Computed values

Within HSE06-D3(BJ)//r²SCAN+rVV10, the etch reaction MnCl2(s) + NH3(g) → MnCl2(NH3)(g) of bulk solid phase of MnCl$_{2}$ [R-3m] (remark: only r2SCAN+rVV10 has a lab check's verdict) is found to have an overall reaction energy per atom removed of 1.35 eV. Within rev-vdW-DF2//r²SCAN+rVV10, the etch reaction ZrF4(s) + 4 HCl(g) → ZrCl4(g) + 4 HF(g) of bulk solid phase of ZrF$_{4}$ [C2/c] (remark: only r2SCAN+rVV10 has a lab check's verdict) is found to have an overall reaction energy per atom removed of 2.78 eV.